Crystal & Symmetry & Case & Functional & Surface energy γ [J m-2] \\
\hline
LaRhSi(100) & P213, #198 & Rh termination above La & DFT (r2SCAN) & 1.42 \\